Calculated properties

| formula | system | functional | shortest Cl–Cu bond length, q = 0 [Å] | shortest Cl–Cu bond length, q = -1 [Å] |
|---|---|---|---|---|
| cuprite cuprous oxide | Cl at an interstitial site | r2SCAN meta-GGA | 2.25 | 2.40 |